Calculated properties

Calculations on a free-standing (110) film of 6 cation layers cut from rutile (P42/mnm) TiO2 (2×1 cell, bare, doped with 1 Ca for Ti and 1 O vacancy per 38 Å² cell, dopants in the outermost cation layer) with PBEsol on r2SCAN+rVV10 geometries (remark: the same calculation in r2SCAN+rVV10 missed its lab check) yield an E_seg(Ca) vs. slab center, negative means segregation is favored of -1.248 eV per Ca.

With PBEsol on r2SCAN+rVV10 geometries, we obtain for a freestanding HfO2 membrane with (-111) faces and 6 cation layers, derived from the monoclinic P21/c polymorph (bare, defects per 44 Å²: 1 Ca on Hf and 1 V_O, dopant position: cation layer 2 (surface = 1)) (remark: the same calculation in r2SCAN+rVV10 missed its lab check; includes a move of the O vacancy to the surface) an E_seg(Ca) vs. slab center, negative means segregation is favored of -0.913 eV per Ca.